First-principles data

Formula; Space group; Case; Method; Remark; Result
C3GeSi4; P-43m; -; r2SCAN+rVV10; doubtful; density of states within about 0.2 eV of the Fermi level 0.097 states/eV per atom
LiPtSi; F-43m; -; r2SCAN meta-GGA; -; "density of states within about 0.2 eV of the Fermi level 0.420 states/eV per atom; mean Fermi velocity 8.712 10⁵ m/s"
niobium(IV) sulfide; -; sheet, -1.5% uniaxial strain in its plane, at right angles to a shortest lattice vector; DFT (PBEsol); -; "density of states within about 0.2 eV of the Fermi level 0.826 states/eV per atom; energy relative to the unstrained cell 1.986 meV/atom; uniaxial stress, positive in tension -1.397 N/m"
BiHoPt; P4_2/mmc; -; DFT (PBEsol); -; "density of states within about 0.2 eV of the Fermi level 1.460 states/eV per atom; spin polarisation near the Fermi level -73.32 %; largest spin moment on one atom 3.496 μB"